Compound & Symmetry & System & Theory & Remark & Hole mass (harmonic mean over directions) [m_e] \\
\hline
ScCu$_{2}$InO$_{4}$ (scandium copper indium oxide) & No. 164 & +1% uniaxial strain along [1-100] & GLLB-SC & doubtful & 3.590 \\